Compound  Space group  expt.  Method  Remark  Result
hcp Au  -  -  r²SCAN  -  density of states within about 0.4 eV of the Fermi level 0.304 states/eV per atom
AlB2-type MnB$_2$  P6/mmm  ordered moment = 2.6 μB (for Mn, 77 K)  EV93  -  density of states within about 0.4 eV of the Fermi level 0.215 states/eV per atom; largest spin moment on one atom 2.642 μB
In5B2NSb6  R3m  -  r²SCAN  -  density of states within about 0.4 eV of the Fermi level 0.184 states/eV per atom
Ba2SrCu6Ga3  C2/m  -  HSE06  doubtful  density of states within about 0.4 eV of the Fermi level 0.469 states/eV per atom
Sc$_3$Bi$_2$S  C2/m  -  PBEsol  -  density of states within about 0.4 eV of the Fermi level 0.473 states/eV per atom; highest zone-centre vibration of the computed cell 299.0 cm⁻¹
AgBrCl  P2/m  -  rVV10+SOC  -  density of states within about 0.4 eV of the Fermi level 0.668 states/eV per atom
VWMo$_2$Si$_8$  P4/mmm  -  rev-vdW-DF2  -  density of states within about 0.4 eV of the Fermi level 0.244 states/eV per atom
cubic TiC  -  -  PBEsol  -  density of states within about 0.4 eV of the Fermi level 0.161 states/eV per atom
Pt$_3$Pd$_3$Ag$_3$AlIn$_2$  Cmm2  -  LDA  -  density of states within about 0.4 eV of the Fermi level 0.287 states/eV per atom
PdPtAg$_{10}$  C2/m  -  r²SCAN  -  density of states within about 0.4 eV of the Fermi level 0.255 states/eV per atom; highest zone-centre vibration of the computed cell 178.2 cm⁻¹; energy of mixing from PdAg5 and PtAg5 in the Cmmm structure -2.306 meV/atom
Ba$_3$SrMg$_4$  Im$\bar{3}$m  -  vdW-DF3-opt2  -  density of states within about 0.4 eV of the Fermi level 0.957 states/eV per atom; energy of mixing from BaMg and SrMg in the Pmma structure 3.629 meV/atom
CaCuZn$_2$Sn  Fmm2  -  r²SCAN  doubtful: it relaxed to a cell whose proportions differ from the given one's by over 8%  density of states within about 0.4 eV of the Fermi level 0.373 states/eV per atom; highest zone-centre vibration of the computed cell 215.6 cm⁻¹